Compound & Symmetry & Method & Calculated band gap [eV] \\
\hline
Cl$_{6}$ScY & R3 & PBE & 3.86 \\